Q: What does G₀W₀@r2SCAN, before the exciton give for perovskite InLaO3?
A: The calculated fundamental gap from G0W0 without electron–hole interaction is 4.70 eV.

Q: What does G₀W₀@r2SCAN, before the exciton give for wolframite TaInO4 (#13)?
A: The calculated fundamental gap from G0W0 without electron–hole interaction is 5.71 eV.

Q: What does G₀W₀@r2SCAN, before the exciton give for YIn(BO3)2 (R-3)?
A: The calculated fundamental gap from G0W0 without electron–hole interaction is 6.76 eV.

Q: What does G₀W₀@r2SCAN, before the exciton give for spinel In2ZnO4 (#227)?
A: The calculated fundamental gap from G0W0 without electron–hole interaction is 3.27 eV.